[r2SCAN] BaZnF4 [Pnma]: Bader volume averaged over Ba sites = 23.5 Å3, Bader volume averaged over Zn sites = 8.6 Å3, Bader volume averaged over F sites = 14.1 Å3
[r2SCAN] Am2O2(SO4) [C2/c]: Bader volume averaged over Am sites = 17.6 Å3, Bader volume averaged over S sites = 3.3 Å3, Bader volume averaged over O sites = 12.9 Å3